Formula & Space group & Functional & Remark & Energy of mixing from Li3Sb and Li3As in the Fm-3m structure [meV/atom] \\
\hline
AsLi$_{12}$Sb$_{3}$ & Pm-3m & LDA & doubtful: it includes the strain energy of another functional's geometry & 7.292 \\